Calculated properties

Task: estimate the transition-state theory on rev-vdW-DF2//r2SCAN+rVV10 (no better than guessing on published processes) result for the initial uptake of tricarbonyl(trimethylenemethane)ruthenium after the inhibitor 3-hexyne (100 Pa; a layer with a one-molecule gap in each cell wherever it stays) on adsorbate-free Ru(0001) versus β-phase Si3N4(0001) with coverages of 6.0 OH nm⁻² and 6.0 NH nm⁻² (10 Pa precursor partial pressure) (remark: this method missed its lab check on sticking probabilities; first steps on ideal surfaces, not a film's selectivity; the limits are for a further step that takes 1 s or no time; the slab has a lower form; this approach missed its lab check on selectivity; uptake on Ru(0001) is rough; uptake on hydroxylated Si3N4 may be too low).
Answer: lower bound of log10 of the Ru(0001)-to-hydroxylated-Si3N4 uptake-rate ratio at 250 °C -0.7, lower bound of log10 of the Ru(0001)-to-hydroxylated-Si3N4 uptake-rate ratio at 350 °C -0.7, upper bound of log10 of the Ru(0001)-to-hydroxylated-Si3N4 uptake-rate ratio at 250 °C 1.8 and upper bound of log10 of the Ru(0001)-to-hydroxylated-Si3N4 uptake-rate ratio at 350 °C 2.4